{"compound": "Ga6Ge5", "space_group": "R-3c, rhombohedral", "system": "neutral germanium vacancy (6-fold site), 44-atom cell", "method": "SCAN", "calculated gap between filled and empty levels [eV]": 0.000}
{"compound": "potassium dichloroiodate(I)", "space_group": "C2/c, monoclinic", "system": "neutral chlorine vacancy, 32-atom cell", "method": "hybrid DFT (HSE06)", "calculated gap between filled and empty levels [eV]": 1.984, "net spin moment of the cell [μB]": 1, "largest spin moment on one atom [μB]": 0.429}
{"compound": "HgCrF6", "space_group": "R-3, rhombohedral", "system": "cadmium incorporated on the mercury sublattice, 1 in 4", "method": "revPBE0", "calculated gap between filled and empty levels [eV]": 3.628, "net spin moment of the cell [μB]": 8, "largest spin moment on one atom [μB]": 1.939}
{"compound": "monocalcium aluminate", "space_group": "P21/m, monoclinic", "system": "hydrogen incorporated on the oxygen sublattice (site 3 of 4), 6.25% H", "method": "evGW0@r2SCAN", "remark": "doubtful", "calculated gap between filled and empty levels [eV]": 2.290}
{"compound": "In2Al2PAs3", "space_group": "Amm2, orthorhombic", "system": "neutral native aluminum interstitial, 32-atom cell", "method": "hybrid DFT (HSE06)", "calculated gap between filled and empty levels [eV]": 0.000}
{"compound": "CaScAuSe3", "space_group": "P21/m, monoclinic", "system": "potassium incorporated on the calcium sublattice, 1 in 4", "method": "hybrid DFT (HSE06)", "calculated gap between filled and empty levels [eV]": 0.000}
{"compound": "AgAlO2", "space_group": "P63/mmc", "system": "Ge substituting for Ag, 1 in 8", "method": "hybrid DFT (HSE06)", "calculated gap between filled and empty levels [eV]": 0.000}
{"compound": "B2PSb", "space_group": "R3m, rhombohedral", "system": "neutral antimony vacancy (site 1 of 2), 32-atom cell", "method": "r2SCAN+D3(BJ)", "calculated gap between filled and empty levels [eV]": 0.047}